First-principles data

[rev-vdW-DF2] the reaction cyclo[CCHCHCHCH]* → cyclo[CCCHCHCH]* + H* on Si-terminated C49-TiSi2(021) (axes a < c < b) (remark: this method missed its lab check): Ea from the adsorbed reactant = 0.26 eV